* BaAs4O6S (#191): optB86b-vdW net magnetic moment 0.0 μB/atom
* ScZr3 intermetallic (#221): PBE net magnetic moment 0.0 μB/atom